| Compound | Symmetry | System | Theory | Remark | Result |
|---|---|---|---|---|---|
| InGaZnO4 in the amorphous phase | - | O atom (neighbours Ga at 1.84 Å (which has 4 O), Zn at 1.91 Å (4 O), Zn at 1.91 Å (4 O); 3.47 Å from the defect) at an O vacancy holding one H (charge -1; as H on metal; the missing O was bonded to 2 Ga and 1 Zn; nearest metals In at 2.0 Å, In at 2.1 Å, In at 2.4 Å, Ga at 2.8 Å and Ga at 3.5 Å) | LAK ΔSCF on r2SCAN geometries | not checked against measurements; a learned potential made the glass; it may ionize in a larger cell; metals trap two of the electrons, and in HSE06 such forms are almost never as stable as charge +1; without the cell's charged background, about 0.2 eV higher per unit of positive charge | oxygen 1s core-level binding energy minus its mean value in the film without defects -0.48 eV |
| alpha-Al2O3 | R-3c | vacancy on the oxygen sublattice (V_{O}), charge +2, atom: O with 4 Al at 1.87 to 1.97 Å, 2.4 Å from the defect | HSE06 ΔSCF on r2SCAN geometries | such values missed their lab check | binding-energy shift of the O 1s photoemission peak from its position in the defect-free material 1.04 eV |
| SiO2 layer on the (110) surface of silicon | - | O atom (bonded to 2 Si at 1.63 to 1.64 Å with an angle of 121°; 2.8 Å from the defect's centre; 2.1 Å into the amorphous SiO2 from the interface) at an O vacancy (charge 0; 2.5 Å into the amorphous SiO2 from the interface) in a stack | HSE06 ΔSCF | atoms' shifts narrowly missed their lab check; one small model of the interface | defect-induced shift in the O 1s binding energy of the same atom -0.38 eV |
| hydroxylated m-HfO2(-111) with terminal and bridging OH coverages of 2.3 and 2.3 nm⁻² | - | O atom (in C8H11O2Si; bonded to C and Si, and to Hf of the surface; one of 2 alike) of the adsorbed product of the step O-H* + SiPh(OMe)3 → O-SiPh(OMe)2* + MeOH, surface coverage 0.76 nm⁻² | r2SCAN ΔSCF on r2SCAN+rVV10 geometries | not checked against measurements; the product may have lower forms | core-level O 1s binding-energy shift (relative to O bonded to C and Si in gaseous SiPh(OMe)3) -0.70 eV; initial-state part of the O 1s shift (relative to O bonded to C and Si in gaseous SiPh(OMe)3) 0.96 eV; final-state (screening) part of the O 1s shift (relative to O bonded to C and Si in gaseous SiPh(OMe)3) -1.66 eV |
| In-Ga-O in the amorphous phase (In:Ga at. ratio 1:5) | - | O atom (neighbours Ga at 1.91 Å (which has 5 O), In at 2.12 Å (6 O), In at 2.13 Å (5 O); 2.78 Å from the defect) at an O vacancy (charge 0; the missing O was bonded to 1 In and 2 Ga; nearest metals In at 1.5 Å, Ga at 1.8 Å, Ga at 2.5 Å, Ga at 3.4 Å and Ga at 3.7 Å) | HSE06 ΔSCF on r2SCAN geometries | not checked against measurements; a learned potential made the glass | oxygen 1s core-level binding energy minus its mean value in the film without defects -0.59 eV |
| silanol-terminated SiO2 (α-cristobalite, (101) face) with 4.9 single ≡Si–OH sites per nm² | - | O atom (in C6H20HfN3O3Zr; bonded to H, Hf and Zr) of the adsorbed product of the step Hf-O-H* + Zr(NMe2)4 → Hf-O-Zr(NMe2)3* + HNMe2 (earlier: HfCl4 binds at O-H and loses Cl as HCl, then H2O replaces the grafted group's Cl with OH, releasing HCl (three times)), surface coverage 0.61 nm⁻² | HSE06 ΔSCF on r2SCAN+rVV10 geometries | not checked against measurements; the product may have lower forms | ΔBE(O 1s) vs. gas-phase H2O (reference O bonded to 2 H) -2.16 eV |
| amorphous HfO2 layer contacted on both sides by Ru(0001) | - | O atom (bonded to 4 Hf at 2.05 to 2.69 Å; 2.1 Å from the defect's centre; 3.4 Å into the amorphous HfO2 from the electrode's outer plane) at an O vacancy (2.2 Å into the amorphous HfO2 from the electrode's outer plane) in a stack | PBEsol ΔSCF on r2SCAN geometries | atoms' shifts narrowly missed their lab check; one small model of the interface; the stack has a lower, rebuilt form; includes a wider rearrangement of the stack; the shift's zero is unsure by a few tenths of an eV | ΔEB(O 1s) relative to the mean EB 3 to 5.5 Å from the metal in amorphous HfO2 without the defect -0.02 eV; initial-state contribution to the O 1s core-level shift relative to the average line 3 to 5.5 Å from the metal in defect-free amorphous HfO2 0.20 eV; screening part of the O 1s XPS chemical shift, measured from the mean line position 3–5.5 Å away from the metal in amorphous HfO2 with the defect absent -0.22 eV |
| nitrided SiO2 on Si0.75Ge0.25(110) strained to Si | - | O atom (bonded to 2 Si at 1.62 to 1.66 Å with an angle of 135°; 0.2 Å into the amorphous SiO2 from the interface) in a stack | PBEsol ΔSCF on HSE06 geometries | atoms' shifts narrowly missed their lab check; one small model of the interface | oxygen 1s binding energy minus its average over the interior of the amorphous SiO2 layer -1.01 eV; initial-state component of the oxygen 1s chemical shift from the mean peak position inside the amorphous SiO2 0.11 eV; final-state screening component of the O 1s XPS shift from the mean line in the bulk-like region of the amorphous SiO2 -1.12 eV |
| β-Si3N4(0001) with 6.0 F and 6.0 NH per nm² | - | O atom (in C4H12HfO4; bonded to C and Hf; accepting an H bond from N) of reacted Hf(OMe)4 (turned into C4H12FHfO4 (with F from the slab, on Si)), surface coverage 0.67 nm⁻² | PBEsol ΔSCF on r2SCAN+rVV10 geometries | not checked against measurements; other products may be lower | binding-energy shift ΔEb of the O 1s photoemission peak, with O attached to C and Hf in gaseous hafnium(IV) methoxide as the reference -0.35 eV |
| amorphous InGaZnO_x (In/Ga/Zn molar ratio 4/1/1) | - | O atom (of a hydroxyl; neighbours Zn at 1.92 Å (which has 5 O), In at 2.26 Å (5 O); H at 0.974 Å; 0.97 Å from the defect) at interstitial H (charge -1; as a hydroxyl; nearest metals Zn at 2.5 Å, In at 2.8 Å, In at 2.8 Å, Ga at 3.0 Å and Ga at 3.1 Å) | r2SCAN ΔSCF | a learned potential made the glass; it may ionize in a larger cell; metals trap two of the electrons, and in HSE06 such forms are almost never as stable as charge +1; without the cell's charged background, about 0.2 eV higher per unit of positive charge | oxygen 1s core-level binding energy minus its mean value in the film without defects 0.50 eV |
| Al2O3/cation-terminated In0.5Ga0.5As(001) | - | O atom (bonded to 2 Al at 1.75 Å and 1 In at 2.15 Å; 1.3 Å into the amorphous Al2O3 from the interface) in a stack | r2SCAN ΔSCF on HSE06 geometries | atoms' shifts narrowly missed their lab check; one small model of the interface; the alloy is an ordered stand-in | oxygen 1s binding energy minus its average over the interior of the amorphous Al2O3 layer -0.60 eV |
| monoclinic HfO2(001) on amorphous SiO2 | - | O atom (bonded to 2 Hf at 1.91 to 1.99 Å with an angle of 158°; 2.6 Å from the defect's centre; 0.6 Å into the monoclinic HfO2 from the interface) at an O vacancy with added 2 H (charge -2; 1.2 Å into the monoclinic HfO2 from the interface) in a stack | HSE06 ΔSCF | atoms' shifts narrowly missed their lab check; one small model of the interface | defect-induced shift in the O 1s binding energy of the same atom -1.00 eV |
| amorphous In-Ga oxide (In:Ga = 1:1) | - | O atom (of a hydroxyl; neighbours In at 2.18 Å (which has 6 O), In at 2.19 Å (6 O); H at 0.981 Å; 0.98 Å from the defect) at interstitial H (charge +1; as a hydroxyl; nearest metals In at 2.7 Å, In at 2.7 Å, In at 2.7 Å, Ga at 3.0 Å and In at 3.3 Å) | LAK ΔSCF on r2SCAN geometries | a learned potential made the glass; without the cell's charged background, about 0.2 eV higher per unit of positive charge | oxygen 1s core-level binding energy minus its mean value in the film without defects 0.91 eV |
| amorphous InGaZnO_x (In/Ga/Zn molar ratio 2/2/1) | - | O atom (neighbours Ga at 1.85 Å (which has 4 O), Ga at 1.96 Å (5 O), In at 2.09 Å (6 O)), pristine, quenched model 6 | r2SCAN ΔSCF | not checked against measurements; a learned potential made the glass | oxygen 1s core-level binding energy minus its mean value in the film without defects -0.05 eV |
| Si4O5N2 layer on the (001) surface of silicon | - | O atom (bonded to 2 Si at 1.61 to 1.63 Å with an angle of 126°; 3.3 Å from the defect's centre; 5.4 Å into the amorphous Si4O5N2 from the interface) at a Si dangling bond (backed by two N and one O) with added F (charge 0; 2.4 Å into the amorphous Si4O5N2 from the interface) in a stack | r2SCAN ΔSCF on HSE06 geometries | atoms' shifts narrowly missed their lab check; one small model of the interface | defect-induced shift in the O 1s binding energy of the same atom -0.10 eV |
| In-Ga-O in the amorphous phase (In:Ga at. ratio 2:1) | - | O atom (neighbours Ga at 1.87 Å (which has 5 O), Ga at 1.99 Å (5 O), In at 2.08 Å (6 O); 2.54 Å from the defect) at interstitial H (charge -1; as H on metal; nearest metals In at 1.9 Å, In at 1.9 Å, Ga at 2.5 Å, Ga at 2.6 Å and In at 3.2 Å) | r2SCAN ΔSCF | not checked against measurements; a learned potential made the glass; usually not the lowest form at this charge; includes a lasting rearrangement of the glass; without the cell's charged background, about 0.2 eV higher per unit of positive charge | oxygen 1s core-level binding energy minus its mean value in the film without defects -0.49 eV |
| amorphous Ga-Zn oxide (Ga:Zn = 5:1) | - | O atom (neighbours Ga at 1.82 Å (which has 4 O), Ga at 1.87 Å (4 O), Zn at 1.93 Å (4 O); 3.18 Å from the defect) at an O vacancy holding two H (charge 0; as two H on metals; the missing O was bonded to 3 Ga; nearest metals Ga at 1.6 Å, Ga at 2.0 Å, Ga at 2.1 Å, Ga at 3.5 Å and Ga at 3.5 Å) | r2SCAN ΔSCF | not checked against measurements; a learned potential made the glass | oxygen 1s core-level binding energy minus its mean value in the film without defects 0.57 eV |
| SiO2/Si3N4 (model 2) | - | O atom (bonded to 2 Si at 1.67 to 1.68 Å with an angle of 114°; 2.5 Å from the defect's centre; 2.0 Å into the amorphous Si3N4 from the interface) at a Si dangling bond (backed by three N) (charge -1; 2.5 Å into the amorphous Si3N4 from the interface) in a stack | PBEsol ΔSCF on HSE06 geometries | atoms' shifts narrowly missed their lab check; one small model of the interface; includes this model's interface dipole | O 1s binding energy shift relative to the average inside the defect-free amorphous SiO2 -1.92 eV; initial-state contribution to the O 1s core-level shift relative to the mean line position inside defect-free amorphous SiO2 -1.05 eV; O 1s binding energy shift arising from final-state effects, relative to the average line inside the amorphous SiO2 in the absence of the defect -0.87 eV |